* beta-trisilicon tetranitride (P6_3/m), O substituting for N adjacent to a Si-on-N antisite (O_N–Si_N), q = -2, 3-fold coordinated N site, host N–Si bond lengths 1.73–1.74 Å: DFT-r2SCAN (remark: such values missed their lab check) initial-state N 1s binding-energy shift from the perfect crystal (one atom 2.6 Å from the defect's centre, the lower in value of 2 sorts there) -1.29 eV, initial-state N 1s binding-energy shift from the perfect crystal (one atom 2.6 Å from the defect's centre, the higher in value of 2 sorts there) -1.20 eV, initial-state N 1s binding-energy shift from the perfect crystal (one atom 2.8 Å from the defect's centre) -1.61 eV, initial-state N 1s binding-energy shift from the perfect crystal (one atom 3.6 Å from the defect's centre, the lower in value of 2 sorts there) -1.65 eV, initial-state N 1s binding-energy shift from the perfect crystal (one atom 3.6 Å from the defect's centre, the higher in value of 2 sorts there) -0.84 eV, initial-state N 1s binding-energy shift from the perfect crystal (one atom 4.0 Å from the defect's centre, the lower in value of 2 sorts there) -1.02 eV